Simulation summary

W2CeTlO8 (space group C2/c, monoclinic) / r²SCAN+U / cell volume per atom: 14.2 Å³/atom
PaBa2KS5 (space group Immm, orthorhombic) / r²SCAN+rVV10 / cell volume per atom: 32.2 Å³/atom